First-principles data

| formula | case | theory | remark | IR intensity gain per cell, expressed as a single line of equal peak height [km/mol] |
|---|---|---|---|---|
| Ru(0001) with no preadsorbed species | gain peak (mostly the N-H stretch of NH bonded to N and two Ru) in the infrared difference spectrum (after less before, reacting groups only, field normal to the surface, 20 cm-1 line width) of the step N2H4 → NHNH2* + H* (N2H4 dissociates at a bond to H), A_cell = 1.0 nm² | r2SCAN+rVV10 | not checked against measurements; the product may have lower forms | 4.1 |